DFT results

| Formula | Case | Method | Remark | EB(In 3d) − ⟨EB(In 3d, defect-free film)⟩ [eV] |
|---|---|---|---|---|
| a-InGaZnO4 (low density, 5.24 g/cc) | In atom (neighbours O at 2.10, 2.10, 2.11, 2.18 and 2.19 Å; nearest metal Zn at 2.96 Å), quenched sample no. 8, free of defects | LAK ΔSCF on r²SCAN geometries | not checked against measurements; a learned potential made the glass | -0.35 |